C2H4N2Se2 [P21/c], at 1 GPa by HSE06+D3 => longest distance from H to its first shell of neighbours 1.086 Å, change in volume -8.518 %